DFT results

| crystal | space group | method | polarization extinction ratio (PER) of the wire grid at 193 nm [dB] | transmittance of the wire-grid polariser at a wavelength of 193 nm [%] |
|---|---|---|---|---|
| BiTiSbO₆ | #149 | Meep, on r²SCAN+rVV10 with the gap of HSE06 | 38.3 | 25 |
| NbVO₄ | #12 | Meep, on r²SCAN+U with the gap of HSE06 | 27.9 | 18 |